{"compound": "bare Cu(111)", "system": "reaction HfCl4 → HfCl3* + Cl* at a full inhibitor layer of 1,2-ethanedithiol (bound by ethanedithiol → C2H5S2* + ½ H2; 6.1 per nm²), less one molecule per cell,, 1.48 nm² cell, gas at 10 Pa", "method": "transition-state theory on optB88-vdW//r²SCAN+rVV10", "remark": "not checked against measurements; a surface atom is drawn up, over an unknown barrier; an unconfirmed saddle; the reference layer relaxed to a lower form; with estimated vibrations", "log k (base 10, k in s⁻¹) for the surface reaction from the adsorbed state at 250 °C": -4.7}
{"compound": "clean ruthenium (0001) surface", "system": "reaction Hf(NMe2)4 → C8H23HfN4* + H* (by C-H scission; Hf(NMe2)4 = tetrakis(dimethylamido)hafnium) at a full inhibitor layer of butylsilane (bound by SiH3(nBu) → SiC4H10* + H2; 6.3 per nm²), 1.57 nm² cell, gas at 10 Pa", "method": "transition-state theory on optB88-vdW//r²SCAN+rVV10", "remark": "not checked against measurements; a surface atom is drawn up, over an unknown barrier; from a constrained structure, not a true saddle; the inhibitors move aside, over an unknown barrier; the reference layer relaxed to a lower form; with estimated vibrations", "log k (base 10, k in s⁻¹) for the surface reaction from the adsorbed state at 250 °C": -61.2}
{"compound": "disordered RuO2/Ru(0001) with 3.8 OH nm⁻², a stand-in for ruthenium's native oxide", "system": "reaction MoO2Br2 → MoO2Br* + Br*, 1.57 nm² cell, gas at 10 Pa", "method": "transition-state theory on optB88-vdW//r²SCAN+rVV10", "remark": "r2SCAN+rVV10 missed its lab check on sticking probabilities; includes a change of the surface's moments; its electronic state is in doubt; one patch of a glass that a learned potential made; the adsorbed molecule has a nearly broken bond; the saddle may be that of another motion; with estimated vibrations", "log k (base 10, k in s⁻¹) for the surface reaction from the adsorbed state at 250 °C": 3.3}
{"compound": "aminated monoclinic HfO2(001), with 3.8 bridging NH2 and 3.8 bridging OH per nm²", "system": "reaction N-H* + Hf(NMe2)4 → N-Hf(NMe2)3* + HNMe2 (Hf(NMe2)4 = tetrakis(dimethylamido)hafnium), 1.06 nm² cell, gas at 10 Pa", "method": "transition-state theory on ωB97M-V//r²SCAN+rVV10", "remark": "r2SCAN+rVV10 missed its lab check on sticking probabilities; crowded by its periodic images; the slab has a lower form; with estimated vibrations", "log k (base 10, k in s⁻¹) for the surface reaction from the adsorbed state at 250 °C": 7.0}
{"compound": "clean tungsten (110) surface", "system": "reaction MoF6 → MoF5* + F* at a full inhibitor layer of butylphosphonic acid (bound by BuPO3H2 → PC4H10O3* + ½ H2; 5.4 per nm²), 1.48 nm² cell, gas at 10 Pa", "method": "transition-state theory on optB88-vdW//r²SCAN+rVV10", "remark": "not checked against measurements; each molecule is taken to wait as the bound ion; from a constrained structure, not a true saddle; the adsorbed precursor is ionized, so this holds only at about one per cell; the inhibitors move aside, over an unknown barrier; the top may be a constrained point on the way into the layer; with estimated vibrations", "log k (base 10, k in s⁻¹) for the surface reaction from the adsorbed state at 400 °C": -3.2}
{"compound": "distorted bare cubic TaN(100) surface", "system": "reaction Ru(EtCp)(NC4H4) → Ru(NC4H4)* + EtCp* (Ru(EtCp)(NC4H4) = (ethylcyclopentadienyl)(pyrrolyl)ruthenium), 1.54 nm² cell, gas at 10 Pa", "method": "transition-state theory on optB88-vdW//r²SCAN+rVV10", "remark": "r2SCAN+rVV10 missed its lab check on sticking probabilities; a higher saddle may lie on the way; a structure isn't fully relaxed; crowded by its periodic images; its electronic state is in doubt; the adsorbed molecule has a nearly broken bond; the ideal slab's distortion is peculiar to this cell; with estimated vibrations", "log k (base 10, k in s⁻¹) for the surface reaction from the adsorbed state at 250 °C": 0.4}
{"compound": "wurtzite-type CoO(0001) surface with a bridging OH coverage of 5.7 nm⁻² (model of the native oxide of Co)", "system": "reaction O-H* + Ru(EtCp)2 → O-Ru(EtCp)* + EtCpH (Ru(EtCp)2 = bis(ethylcyclopentadienyl)ruthenium) at a full inhibitor layer of butylphosphonic acid (bound by BuPO3H2 → PC4H10O3* + H*; 2.8 per nm²), 1.40 nm² cell, gas at 10 Pa", "method": "transition-state theory on rev-vdW-DF2//r²SCAN+rVV10", "remark": "not checked against measurements; an unconfirmed saddle; this method nearly closes the oxide's gap; with estimated vibrations", "log k (base 10, k in s⁻¹) for the surface reaction from the adsorbed state at 250 °C": -25.9}
{"compound": "methylated amorphous SiO2 (a model of SiOCH), with 2.8 Si-CH3 and 1.4 OH per nm², carrying the product of O-H* + Mo(C6H6)2 → O-Mo(C6H6)(C6H6·H)*", "system": "reaction Mo(C6H6)(C6H6·H)* + H2 → MoH(C6H6)* + C6H6·H2, 1.45 nm² cell, gas at 10 Pa", "method": "transition-state theory on optB88-vdW//r²SCAN+rVV10", "remark": "not checked against measurements; a lower path may exist; one patch of a glass that a learned potential made; the slab may have a lower form; with estimated vibrations", "log k (base 10, k in s⁻¹) for the surface reaction from the adsorbed state at 250 °C": 1.1}
{"compound": "bare Mo(110)", "system": "reaction Mo(CO)6 → Mo(CO)5* + CO* at a full inhibitor layer of trimethylamine (bound by NMe3 → C3H8N* + ½ H2; 3.3 per nm²), 1.54 nm² cell, gas at 10 Pa", "method": "transition-state theory on optB88-vdW//r²SCAN+rVV10", "remark": "not checked against measurements; from a constrained structure, not a true saddle; the rate leaves out the wait in a deeper state, so may be far too fast; the top may be a constrained point on the way into the layer; the top may be too high; with estimated vibrations", "log k (base 10, k in s⁻¹) for the surface reaction from the adsorbed state at 250 °C": 5.9, "log k_b (base 10, backward reaction, s⁻¹) at 250 °C": -5.3, "base-10 logarithm of the reactive sticking coefficient, 250 °C": -5.1}
{"compound": "amorphous Al2O3 with 7.2×10¹⁴ OH/cm²", "system": "reaction O-H* + MoCl5 → O-MoCl4* + HCl at a full inhibitor layer of octylphosphonic acid (bound by OctPO3H2 → OctPO3H2*; 4.5 per nm²), 1.11 nm² cell, gas at 10 Pa", "method": "transition-state theory on HSE06-D3(BJ)//r²SCAN+rVV10", "remark": "not checked against measurements; from a constrained structure, not a true saddle; one patch of a glass that a learned potential made; the reference layer relaxed to a lower form; the slab has a lower form; with estimated vibrations", "log k (base 10, k in s⁻¹) for the surface reaction from the adsorbed state at 400 °C": -28.8}
{"compound": "hydroxylated monoclinic ZrO2 (-111) surface with a bridging OH density of 4.5 nm⁻²", "system": "reaction [C5H7O2]* + Zr(NMe2)4 → NMe2* + [C5H7O2]Zr(NMe2)3* (Zr(NMe2)4 = tetrakis(dimethylamido)zirconium) at a full inhibitor layer of acetylacetone (enol) (bound by Hacac + OH* → C5H7O2* + H2O; 3.0 per nm²), 1.33 nm² cell, gas at 10 Pa", "method": "transition-state theory on optB88-vdW//r²SCAN+rVV10", "remark": "not checked against measurements; a higher saddle may lie on the way; an unconfirmed saddle; with estimated vibrations", "log k (base 10, k in s⁻¹) for the surface reaction from the adsorbed state at 250 °C": -18.1}
{"compound": "amorphous Si3N4 film surface with NH2 and NH site densities of 4.3 and 4.3 nm⁻², respectively", "system": "reaction [C7H5O2]* + Hf(NMe2)4 → NMe2* + [C7H5O2]Hf(NMe2)3 (Hf(NMe2)4 = tetrakis(dimethylamido)hafnium) at a full inhibitor layer of benzoic acid (bound by PhCOOH + NH2* → C7H5O2* + NH3; 4.3 per nm²), 1.16 nm² cell, gas at 10 Pa", "method": "transition-state theory on optB88-vdW//r²SCAN+rVV10", "remark": "not checked against measurements; from a constrained structure, not a true saddle; its edge-sharing tetrahedra may be unusually reactive; one patch of a glass that a learned potential made; the slab has a lower form; with estimated vibrations", "log k (base 10, k in s⁻¹) for the surface reaction from the adsorbed state at 250 °C": -87.8}
{"compound": "amorphous TiO2 with 4.1×10¹⁴ OH/cm²", "system": "reaction Ru(acac)2(CO)2 → RuC12H14O6* (in which its C bonds to the surface's O; Ru(acac)2(CO)2 = bis(acetylacetonato)dicarbonylruthenium), 1.46 nm² cell, gas at 10 Pa", "method": "transition-state theory on ωB97M-V//r²SCAN+rVV10", "remark": "r2SCAN+rVV10 missed its lab check on sticking probabilities; a lower, reacted state exists; one patch of a glass that a learned potential made; with estimated vibrations", "log k (base 10, k in s⁻¹) for the surface reaction from the adsorbed state at 250 °C": -0.2}
{"compound": "TiN (100), bare", "system": "reaction [C4H9S]* + GaMe3 → Me* + [C4H9S]GaMe2 (GaMe3 = trimethylgallium) at a full inhibitor layer of butanethiol (bound by BuSH → C4H9S* + ½ H2; 5.6 per nm²), 1.78 nm² cell, gas at 10 Pa", "method": "transition-state theory on optB88-vdW//r²SCAN+rVV10", "remark": "not checked against measurements; from a constrained structure, not a true saddle; its electronic state is in doubt; the products lie above the transition state; the reference layer relaxed to a lower form; the top may be a constrained point on the way into the layer; with estimated vibrations", "log k (base 10, k in s⁻¹) for the surface reaction from the adsorbed state at 250 °C": -8.3}
{"compound": "AlN(0001), with NH2 on three in four of the top Al atoms and NH3 on the rest, carrying the product of RuCpEt(CO)2 → Ru(C5H5)Et(CO)* + CO", "system": "reaction Ru(C5H5)Et(CO)* + H2 → Ru(C5H5)Et(CO)(H2) (which leaves the surface, with the co-reactant's H-H bond parted), 1.00 nm² cell, gas at 10 Pa", "method": "transition-state theory on ωB97M-V//r²SCAN+rVV10", "remark": "not checked against measurements; the polar slab has an unscreened field; the precursor's own reaction is doubtful", "log k (base 10, k in s⁻¹) for the surface reaction from the adsorbed state at 250 °C": 5.8}
{"compound": "TiC (100), bare", "system": "reaction Ru(EtCp)2 → Ru(EtCp)* + EtCp* (Ru(EtCp)2 = bis(ethylcyclopentadienyl)ruthenium), 1.21 nm² cell, gas at 10 Pa", "method": "transition-state theory on optB88-vdW//r²SCAN+rVV10", "remark": "r2SCAN+rVV10 missed its lab check on sticking probabilities; a structure isn't fully relaxed; crowded by its periodic images; with estimated vibrations", "log k (base 10, k in s⁻¹) for the surface reaction from the adsorbed state at 250 °C": -6.3}